Computed values

Formula; Symmetry; Case; Functional; Remark; Result
HfO2, tetragonal, S.G. P42/nmc, cation sites 3.12% La and 3.12% P; -; zero stress, one Hf30LaPO64 special quasirandom structure (SQS); DFT (LDA); "the same calculation in r2SCAN+rVV10 missed its lab check; the tetragonal cell is distorted, and is tetragonal only on average"; energy relative to the polar Pca21 phase -20.4 meV per formula unit
otherwise bare Si(001)-2×1 surface with a full top layer of As atoms; -; reaction S (adatom) + As (top layer) → S (top layer) + As (adatom) (incorporation of an adatom), in-plane supercell area 2.36 nm²; r2SCAN+rVV10; includes a rearrangement of the surface; mean length of the S atom's bonds to the host (in the top layer) 2.22 Å
a single Re adatom on bare Ge(100), with buckled dimers (p(2×2)); -; including any reaction with the surface; DFT-PBEsol; "the same calculation in r2SCAN+rVV10 missed its lab check; an atom lies within the surface; it reacts with the surface, and a lower structure may well be missing"; binding energy against the free atom (positive if bound) 7.50 eV
oxygen interstitial (O_i) in amorphous Ga-Zn oxide with Ga:Zn = 1:2; -; peroxide site (stable at charge 0), O(1) coordinated by Zn 1.96 Å, Ga 1.98 Å, O(2) by Ga 1.89 Å, Zn 2.08 Å; DFT-HSE06; "a learned potential made the glass; not checked against measurements, and a related check on crystals missed; one site in one model"; transition level above valence band (0/-2) 1.11 eV
freestanding (0001)-oriented film of wurtzite ZnO (P63mc, 7 cation layers thick); -; 2×2 supercell, 2 × (OH⁻ on the +P face, H⁺ on the −P face), 1 Be_Zn per 36 Å² cell in the middle layers; one-shot HSE06 on r2SCAN+rVV10 orbitals and geometries; "not checked against measurements; sensitive to the arrangement of H; the k-mesh can miss a band edge"; "ionisation energy (polarization's positive face) 5.32 eV; ionisation energy (polarization's negative face) 5.54 eV; electron affinity (polarization's positive face) 2.84 eV; electron affinity (polarization's negative face) 3.06 eV; calculated band gap (counting any surface states) 2.5 eV"
hydroxylated α-cristobalite SiO2(101) with 4.9 single silanols per nm²; -; reaction O-H* + Cr(acac)3 → O-Cr(acac)2* + Hacac (first ligand exchange), in-plane supercell area 1.63 nm²; HSE06-D3(BJ)//r2SCAN+rVV10; "not checked against measurements; a structure isn't fully relaxed"; "adsorption energy before reaction (negative if bound) -1.49 eV; reaction energy (from the separated reactants to the separated products) -0.10 eV; reaction energy (from the separated reactants to the separated products, at the best site found) -0.69 eV; reaction energy (from the separated reactants to the adsorbed products, before desorption) -1.41 eV"
slab of W(110) with preadsorbed O (0.50 ML, 2×1 pattern, threefold hollow positions) and 7.1 Cl atoms subsequently adsorbed per nm²; -; removal of one surface atom as WOCl4(g), 1.13 nm² slab cell; r2SCAN+rVV10; "not checked against measurements; a rebuilt layer, which a real surface needn't reach; an upper bound"; removal energy (at the easiest site found, with any ligands taken from the surface) 6.00 eV
bare bixbyite In2O3(111); -; "etch step *OH + *OH → *O + H2O(g) (H2O forming from OH and a neighbouring OH; once the site has reacted with 2 HBr), 1.78 nm² cell"; r2SCAN+rVV10; the initial surface may have a lower form; "zero-point correction to the activation barrier -0.07 eV; zero-point correction to the reaction energy (to the separated products) -0.09 eV"
non-crystalline In-Zn oxide of metal composition In:Zn = 1:1; -; "O atom (bonded to 1 In and 2 Zn; 3.64 Å from the defect) at an O vacancy holding one H (charge +1; as H on metal; the missing O was bonded to 1 In and 2 Zn; nearest metals Zn at 1.7 Å, Zn at 1.9 Å, In at 2.2 Å, Zn at 3.3 Å and Zn at 3.5 Å)"; DFT-r2SCAN; "such values missed their lab check; a learned potential made the glass"; "quadrupole coupling C_Q of ¹⁷O 4.66 MHz; field-gradient asymmetry η 0.20"
(0001) face of wurtzite-structure ZnO after hydroxylation, carrying 5.6 OH bridges per nm²; -; "surface Zn atom (bonded to H and 3 O; 1.4 Å below the adsorbate-free surface's top heavy atom) beside reacted B2H6 (rearranged), adsorbed at an areal density of 0.92/nm²"; r2SCAN ΔSCF on r2SCAN+rVV10 geometries; "its lab check passed, but had no case like this; the slab has an unscreened polarization field; the slab's own field lowers the top's lines by roughly 0.2 eV against the substrate's; other products may be lower"; "core-level Zn 2p3/2 binding-energy shift (relative to the substrate's own line) 0.41 eV; initial-state part of the Zn 2p3/2 shift (relative to the substrate's own line) 0.50 eV"
BN; #216; B-site Ti, N↑ − N↓ equivalent to 1 μB at q = 0 and 2 μB at q = -1; HISS + one-dimensional multiphonon theory with HSE06 coupling; such values missed their lab check badly, and real capture can be far faster; direct multiphonon capture cross-section at 300 K (electron capture at charge 0) 6.8e-18 cm²
hydroxyl-terminated β-Ga2O3(010), 5.8 terminal OH and 5.8 bridging OH per nm²; -; "reaction O-GaCl2* + H2O → O-GaCl(OH)* + HCl (co-reactant's ligand exchange; following O-H* + GaCl3 → O-GaCl2* + HCl; the grafted Ga is bonded to one O and two OH of the surface), in-plane supercell area 1.37 nm²"; RPBE//r2SCAN+rVV10; "r2SCAN+rVV10 missed its lab check on barriers; the barrier may be largely the molecule's release from another site; the saddle may be that of another motion"; "activation barrier (from the adsorbed state) 1.02 eV; transition-state energy (relative to the separated reactants) 0.83 eV; reverse barrier (from the adsorbed products) 0.76 eV"